Calculated properties

Crystal	Symmetry	Case	Theory	Strain energy per atom [meV atom⁻¹]	Direction-averaged in-plane stress σ_ip (positive for tension) [GPa]
NaAgGa2Te4	I-4	-2.25% biaxial strain in the (001) plane, other dimensions held	PET-OMat-S (machine-learned potential)	7.990	-1.777